Computed values

r2SCAN+rVV10 gives a Cl atom (in Cl3Nb; bonded to Nb) of reacted NbCl5 (split into Cl3Nb (on Co and Si) and 2 × Cl (on Si)) on bare CoSi2(111), ending in a Si-Co-Si trilayer (coverage 0.91 per nm²) (remark: other products may be lower) a Cl–Nb bond length of 2.33 angstrom and a height above the topmost non-hydrogen atom of the adsorbate-free surface of 3.3 angstrom.